Calculated properties

Crystal	System	Functional	Remark	Result
AlN	Zn substitutional on Al (Zn_Al), total magnetic moment 1 μB for q = 0 and 0 μB for q = -1	HSE06	such barriers missed their lab check, and real ones can be far lower	Marcus capture barrier (hole capture at charge -1) 0.02 eV
amorphous InGaZnO4 of low density (4.75 g/cm³)	O atom (bonded to 2 Ga and 1 Zn; 3.04 Å from the defect) at an O vacancy (charge 0; the missing O was bonded to 2 In and 1 Ga; nearest metals In at 1.5 Å, Ga at 1.9 Å, Zn at 3.0 Å, In at 3.1 Å and Ga at 3.4 Å)	LAK on r2SCAN geometries	such values missed their lab check; a learned potential made the glass; includes a lasting rearrangement of the glass; the sign means little, as η is near 1	quadrupole coupling C_Q of ¹⁷O -4.99 MHz
the Cu adatom on Al/Cu-terminated C2/m CuAl(20-1)	ideal cut, cell with β = 125°	PBEsol	not checked against measurements; a lower form of the defect may exist; another, rearranged cut of this plane is lower; this ideal face wouldn't be stable in equilibrium	effective formation energy (against the bulk, stoichiometric crystal at 300 °C) 0.23 eV
bare Ru(0001) surface	reaction [C4H9S]* + HfI4 → I* + [C4H9S]HfI3 at a full inhibitor layer of butanethiol (bound by BuSH → C4H9S* + ½ H2; 5.7 per nm²), 1.57 nm² surface unit cell	optB88-vdW//r2SCAN+rVV10	not checked against measurements; the separated products may be too high	reaction energy (from the separated reactants to the separated products) 0.35 eV
amorphous In-Ga-Zn oxide (In:Ga:Zn = 1:1:4)	O atom (bonded to 1 In, 1 Ga and 2 Zn at 1.81 to 2.59 Å), defect-free, quenched sample 2	HSE06 on r2SCAN geometries	such values missed their lab check; a learned potential made the glass	quadrupole coupling C_Q of ¹⁷O 2.18 MHz
dissociative electron attachment to gas-phase NCO yielding CN⁻ + O	parent molecule: the neutral radical of the isocyanato ligand	ωB97M-V//ωB97X-D3(BJ)	not checked against measurements	thermochemical threshold energy at 0 K 1.98 eV
bare Si(100), with buckled dimers (p(2×2))	N atom (in C3H10NSi; bonded to H and Si, and to Si of the surface) of reacted SiMe3(NHSiMe3) (split into C3H9Si (on Si) and C3H10NSi (on Si)), coverage 0.85 per nm²	r2SCAN ΔSCF on r2SCAN+rVV10 geometries	not checked against measurements; other products may be lower	core-level N 1s binding-energy shift (relative to N bonded to H and 2 Si in gaseous SiMe3(NHSiMe3)) -0.66 eV; initial-state part of the N 1s shift (relative to N bonded to H and 2 Si in gaseous SiMe3(NHSiMe3)) 1.25 eV; final-state (screening) part of the N 1s shift (relative to N bonded to H and 2 Si in gaseous SiMe3(NHSiMe3)) -1.91 eV
the gas-phase reaction BiBr3 + H2O → BiBr2(OH) + HBr	-	CCSD(T)//PBE0-D3(BJ)	not checked against measurements	reaction enthalpy at 298 K 78.1 kJ/mol
Si2H6/m-HfO2(-111) adsorption system, fluorinated surface with 18.3 fluorine atoms/nm²	undissociated, 0.76 molecules/nm²	RPBE-D3//r2SCAN+rVV10	not checked against measurements; the surface is metastable, as it has a lower form	adsorption energy (negative if bound) -0.26 eV
hydroxylated monoclinic ZrO2(-111), with 4.5 bridging OH per nm²	reaction O-H* + Ru(tmm)(CO)3 → O-Ru(CO)3(tmm·H)* (Ru(tmm)(CO)3 = tricarbonyl(trimethylenemethane)ruthenium) at a full inhibitor layer of aniline (bound by aniline + OH* → C6H6N* + H2O; 2.3 per nm²), 1.33 nm² cell, gas at 10 Pa	transition-state theory on optB88-vdW//r2SCAN+rVV10	not checked against measurements; from a constrained structure, not a true saddle; the true top may be higher; with estimated vibrations	log10 of the rate constant of the reaction from the adsorbed state in s⁻¹ (250 °C) -3.7
cyclo[CH(SiI3)CHCHCHCH] adsorbed on Ni/Si-terminated NiSi(111)	-	optB88-vdW//rev-vdW-DF2	the same calculation in rev-vdW-DF2 missed its lab check on binding energies	harmonic free energy of adsorption at 10 Pa (200 °C) -0.51 eV; harmonic free energy of adsorption at 10 Pa (300 °C) -0.17 eV; harmonic free energy of adsorption at 10 Pa (400 °C) 0.16 eV
alpha-NbPd3	-	HSE06	not checked against measurements	product ρλ of resistivity and mean free path (constant mean free path, along a) 12.6 ×10⁻¹⁶ Ω m²; product ρλ of resistivity and mean free path (constant mean free path, along c) 22.1 ×10⁻¹⁶ Ω m²; product ρλ of resistivity and mean free path (constant mean free path, averaged over directions) 14.7 ×10⁻¹⁶ Ω m²